First-principles data

With rev-vdW-DF2, we obtain for tricarbonyl(2,3-dimethylbutadiene)ruthenium adsorbed on Mo(110), with half a layer of O in threefold hollows (2×1) (coverage 0.89 per nm², intact) (remark: at best metastable, as a reacted form is lower in r2SCAN+rVV10) a closest bonding distance of adsorbate C to surface Mo of 2.17 Å.